Ga₅AlP₂As₄ [Pmm2, #25]; PET-MAD-S 1.6 (machine-learned potential); incompressibility: 68 GPa
Sc₃AlO (scandium aluminum oxide) [Pm3̄m, #221]; r2SCAN meta-GGA; incompressibility: 109 GPa
Nb4Cu3Rh [Pmmm]; PET-OMat-S (machine-learned potential); incompressibility: 170 GPa
La₂ZrO₂ (lanthanum zirconium oxide) [I4/mmm, #139]; DFT (PBEsol); incompressibility: 43 GPa
ordered In₀.₇₅Ga₀.₂₅Sb [I2₁2₁2₁, #24]; PET-OMat-S (machine-learned potential); incompressibility: 38 GPa
ordered Ga₂Te₀.₅Se₂.₅ [C2, #5]; DFT (PBEsol); incompressibility: 68 GPa
SrAuGa₆ intermetallic [P4/mmm, #123]; DFT (PBEsol); incompressibility: 68 GPa
Cd₄HgTe₂Se₃ [Cm, #8]; DFT (PBEsol) (remark: doubtful: it relaxed to a cell whose proportions differ from the given one's by over 8%); incompressibility: 47 GPa
CoPd3 [P63/mmc]; DFT (PBEsol); incompressibility: 204 GPa
Ta₄C₃P [R3̄m, #166], on the lattice of Zr4C3P; r2SCAN meta-GGA; incompressibility: 133 GPa
RhAg₃Pd₂ intermetallic [P4/mmm, #123]; MACE-MPA-0 (machine-learned potential); incompressibility: 113 GPa
Ca₃SnF₂ (calcium tin fluoride) [Cmcm, #63]; SevenNet-l3i5 (machine-learned potential); incompressibility: 44 GPa